- zinc-blende GaSb [F-43m], bismuth-for-gallium substitution (Bi_Ga): r2SCAN+rVV10 nearest-neighbour distance dNN of Bi (neighbour: Sb), charge 0 2.97 Å, Bi displacement from the ideal lattice site, charge state 0 0.65 Å
- zinc blende AlSb, Bi substituting for Al: HSE06 nearest-neighbour distance dNN of Bi (neighbour: Sb), charge +2 2.88 Å, Bi displacement from the ideal lattice site, charge state +2 0.11 Å, nearest-neighbour distance dNN of Bi (neighbour: Sb), charge +1 2.93 Å, Bi displacement from the ideal lattice site, charge state +1 0.04 Å